Calculated properties

ruthenium thermal ALD on the Ru(10-11) surface by alternating Ru(Me-amd)2(CO)2 and Si2H6 pulses (doses: 10 Pa for 2 s then 100 Pa for 10 s, with 5 s purges, Me-amd: N,N'-dimethylacetamidinate) was studied in a mean-field microkinetic model on RPBE//rev-vdW-DF2 (worse than guessing on published processes) (remark: this model missed its lab check; the precursor already loosens a ligand as it lands; the model has no sink for the precursor's carbon, so any that stays limits growth; no growth of Ru, with solid Ru2Si3 favoured; that may be false, as this functional puts deposition too far uphill), where its net Ru growth per cycle (100 °C) equals 0.00 atoms/nm², its net Ru growth per cycle (200 °C) equals 0.00 atoms/nm², its net Ru growth per cycle (300 °C) equals 0.00 atoms/nm² and its net Ru growth per cycle (400 °C) equals 0.00 atoms/nm².